DFT results

Within HSE06, a chromium atom occupying an aluminum lattice site in α-Al2O3 (charge 0, spin 3/2, about C3 symmetry, nucleus: Al with 6 O at 1.85 to 1.99 Å, 2.64 Å from the atom with the most spin) (remark: the isotropic part lacks core polarization) is found to have an isotropic ²⁷Al hyperfine coupling a of 0.48 MHz and an axial ²⁷Al hyperfine coupling b (A∥ = a + 2b) of 0.96 MHz. Within PBEsol on HSE06 geometries, a silicon atom occupying a nitrogen lattice site in wurtzite AlN in #186 (charge 0, spin 1/2, about C1 symmetry, nucleus: Al with 3 N at 1.87 to 1.88 Å and 1 Si at 2.22 Å, 2.22 Å from the atom with the most spin) (remark: the isotropic part lacks core polarization) is found to have an isotropic ²⁷Al hyperfine coupling a of -11.8 MHz and an axial ²⁷Al hyperfine coupling b (A∥ = a + 2b) of 1.06 MHz.